{"formula": "Cu2Mg3", "sg": "P4/mbm", "xc": "r2SCAN meta-GGA", "ρ_calc [g/cm3]": 3.93, "energy relative to competing phases [meV atom⁻¹]": 54, "atomization energy per atom [eV per atom]": 2.63, "N(E_F) [per eV per atom]": 0.26}
{"formula": "Sc2ON", "sg": "Fd-3m", "xc": "r2SCAN meta-GGA", "ρ_calc [g/cm3]": 4.46, "energy relative to competing phases [meV atom⁻¹]": -7, "atomization energy per atom [eV per atom]": 6.69, "N(E_F) [per eV per atom]": 0.28}
{"formula": "SrLaTl2", "sg": "P4/mmm", "xc": "r2SCAN meta-GGA", "ρ_calc [g/cm3]": 8.15, "energy relative to competing phases [meV atom⁻¹]": 6, "atomization energy per atom [eV per atom]": 2.99, "N(E_F) [per eV per atom]": 0.61}
{"formula": "NiPt3Si4", "sg": "Pm", "xc": "r2SCAN meta-GGA", "ρ_calc [g/cm3]": 10.95, "energy relative to competing phases [meV atom⁻¹]": 4, "N(E_F) [per eV per atom]": 0.25}
{"formula": "Na3Ge5TaO14", "sg": "P321", "xc": "r2SCAN meta-GGA", "ρ_calc [g/cm3]": 4.68, "energy relative to competing phases [meV atom⁻¹]": 48, "atomization energy per atom [eV per atom]": 5.12}
{"formula": "α-VSr2O4", "sg": "I4/mmm", "xc": "r2SCAN+U", "ρ_calc [g/cm3]": 5.16, "energy relative to competing phases [meV atom⁻¹]": -10}
{"formula": "GaMn2B2", "sg": "R-3m", "xc": "BEEF-vdW", "ρ_calc [g/cm3]": 6.47, "energy relative to competing phases [meV atom⁻¹]": 117, "N(E_F) [per eV per atom]": 0.32}
{"formula": "ordered Mg0.375Cd0.625O", "sg": "R-3m", "xc": "r2SCAN meta-GGA", "ρ_calc [g/cm3]": 6.76, "energy relative to competing phases [meV atom⁻¹]": 70, "atomization energy per atom [eV per atom]": 3.91}